Computed values

* Gd-Pt-In compound GdPt2In (P63/mmc, hexagonal): r2SCAN near-Fermi-level density of states (DOS, window half-width ≈ 0.2 eV) 0.479 states/eV per atom, spin polarization P close to the Fermi level 7.86 %, maximum site-projected spin moment 6.839 μ_B
* Mg-La-Y compound MgLa2Y (P4mm, tetragonal), (110) face, d_slab = 5.2 Å: r2SCAN+D3(BJ) near-Fermi-level density of states (DOS, window half-width ≈ 0.2 eV) 1.536 states/eV per atom
* La3Zn2 (I4/mmm): LDA near-Fermi-level density of states (DOS, window half-width ≈ 0.2 eV) 0.991 states/eV per atom
* V-Ga compound VGa3 (I4/mmm, tetragonal), (100) face, d_slab = 5.5 Å: PBEsol near-Fermi-level density of states (DOS, window half-width ≈ 0.2 eV) 0.678 states/eV per atom, maximum site-projected spin moment 0.787 μ_B
* Sc-Pd-Ga compound Sc5PdGa4 (P4/mmm, tetragonal), (110) face, d_slab = 7.0 Å: PBEsol near-Fermi-level density of states (DOS, window half-width ≈ 0.2 eV) 1.180 states/eV per atom
* Zr-Pt-Pd compound ZrPtPd2 (Cmcm, orthorhombic), (001) face, d_slab = 6.9 Å: SOGGA near-Fermi-level density of states (DOS, window half-width ≈ 0.2 eV) 0.451 states/eV per atom
* L12 TaRh3: r2SCAN+SOC near-Fermi-level density of states (DOS, window half-width ≈ 0.2 eV) 0.485 states/eV per atom, average Fermi velocity 5.554 10⁵ m/s
* Nb-Rh-Al compound NbRh2Al, slab model of the (110) surface, thickness ≈ 8 Å, Sn substituted for the outermost Al: LDA near-Fermi-level density of states (DOS, window half-width ≈ 0.2 eV) 0.739 states/eV per atom